DFT results

At the r2SCAN level, Mg3PN (R-3c) shows an energy above the ground-state hull of 0.0 meV atom⁻¹, an atomisation energy per atom of 3.55 eV atom⁻¹ and a volumetric mass density of 2.72 g/cm^3.
According to r2SCAN, LaMgPt2Ge2 (P-3m1) has an Im ε_inter at ħω = 3 eV of 9.2 and an Im ε_inter at ħω = 5 eV of 9.1.
According to r2SCAN+rVV10, Ag3Br2Cl3 (Cm) has an average electron effective mass of 0.93 mₑ.
At the r2SCAN level, MgAl3Ge3 (R-3) shows a CIELAB lightness L* of 71, an a* value of -3, a b* (CIELAB color) of -9 and a chroma C* of 10.
At the r2SCAN level, HfRhPdCu (Pmmm) shows an average Hf Bader charge of 1.76 e, an average Rh Bader charge of -0.88 e, an average Pd Bader charge of -0.76 e and an average Cu Bader charge of -0.11 e.
According to r2SCAN, Ba3Al2(HPO3)6 (R-3) has a bulk modulus divided by modulus of rigidity of 1.80, a compressional wave velocity of 5.77 km s⁻¹, a transverse speed of sound of 3.26 km s⁻¹, an average speed of sound of 3.63 km s⁻¹, a θD of 465 K and a minimum lattice contribution to the thermal conductivity of 1.3 W/(m·K).
According to r2SCAN, BaAu2Ga5 (C2/m) has an elastic modulus c44 of 30.9 GPa, an elastic modulus c55 of 25.0 GPa, an elastic modulus c66 of 31.5 GPa, an elastic modulus c15 of 13.0 GPa, an elastic modulus c25 of -11.4 GPa and an elastic modulus c35 of -5.3 GPa.
According to r2SCAN, AlCrSe3 (Pnma) has an E_f of -0.95 eV atom⁻¹.
At the r2SCAN level, SmFe2Ga8 (Pbam) shows a volume of 16.2 A^3/atom.
At the r2SCAN+rVV10 level, zinc hypophosphite (Zn(H2PO2)2) (Pmma) shows an electron effective mass along [010] of 0.43 mₑ, an effective electron mass in the a direction of 0.72 mₑ and an electron effective mass along c of 1.0 mₑ.
According to r2SCAN, Ta2Fe5SiB2 (P4/mbm) has a real part of the dielectric function at 633 nm of 18 and an optical dielectric constant (imaginary part, 633 nm) of 23.
At the r2SCAN level, RuPdGa2 (Fm-3m) shows a CIELAB lightness L* of 76, an a* value of -9, a b* (CIELAB color) of 6 and a chroma C* of 11.